Computed values

[r²SCAN] Sc4Pt2Zn5 (#10): mean Sc Bader volume = 11.7 Å³, mean Pt Bader volume = 24.1 Å³, mean Zn Bader volume = 20.9 Å³
[r²SCAN] Dy7Ir2Te2 (Imm2): mean Dy Bader volume = 20.6 Å³, mean Ir Bader volume = 36.3 Å³, mean Te Bader volume = 37.8 Å³
[r²SCAN] ErCoC2 (#38): mean Er Bader volume = 13.4 Å³, mean Co Bader volume = 12.1 Å³, mean C Bader volume = 10.4 Å³
[r²SCAN] Y3Cu2 (#65): mean Y Bader volume = 23.8 Å³, mean Cu Bader volume = 24.8 Å³
[r2SCAN+rVV10] NaSnP (#186): mean Na Bader volume = 10.4 Å³, mean Sn Bader volume = 33.1 Å³, mean P Bader volume = 32.0 Å³
[r²SCAN] Sr2CaUN4 (#10): mean Sr Bader volume = 17.5 Å³, mean Ca Bader volume = 12.2 Å³, mean U Bader volume = 15.9 Å³, mean N Bader volume = 16.8 Å³
[r2SCAN+rVV10] LiLaBi (#194): mean Li Bader volume = 3.9 Å³, mean La Bader volume = 27.2 Å³, mean Bi Bader volume = 49.6 Å³
[r²SCAN] Hf3B3C (Cmcm): mean Hf Bader volume = 12.1 Å³, mean B Bader volume = 10.2 Å³, mean C Bader volume = 14.1 Å³
[r2SCAN+rVV10] FrYCuS3 (#63): mean Fr Bader volume = 39.9 Å³, mean Y Bader volume = 14.2 Å³, mean Cu Bader volume = 13.1 Å³, mean S Bader volume = 31.1 Å³
[r2SCAN+rVV10] ordered BaRhSn0.5Si0.5 (#99): mean Ba Bader volume = 39.8 Å³, mean Rh Bader volume = 20.8 Å³, mean Sn Bader volume = 31.8 Å³, mean Si Bader volume = 23.7 Å³
[r2SCAN+rVV10] CaSn2Cl6 (#14): mean Ca Bader volume = 13.6 Å³, mean Sn Bader volume = 24.0 Å³, mean Cl Bader volume = 30.1 Å³
[r2SCAN+rVV10] CsK2TlBr4 (P2/m): mean Cs Bader volume = 38.6 Å³, mean K Bader volume = 22.3 Å³, mean Tl Bader volume = 35.2 Å³, mean Br Bader volume = 46.0 Å³
[r²SCAN] MgPdTe (Pnma): mean Mg Bader volume = 6.5 Å³, mean Pd Bader volume = 22.1 Å³, mean Te Bader volume = 35.5 Å³
[r²SCAN] NbCrFe (#38): mean Nb Bader volume = 15.0 Å³, mean Cr Bader volume = 12.7 Å³, mean Fe Bader volume = 13.4 Å³
[r²SCAN] YRuGa2 (#62): mean Y Bader volume = 16.2 Å³, mean Ru Bader volume = 22.0 Å³, mean Ga Bader volume = 17.9 Å³
[r²SCAN] Sc4Ir3Ga (#123): mean Sc Bader volume = 9.9 Å³, mean Ir Bader volume = 25.6 Å³, mean Ga Bader volume = 19.9 Å³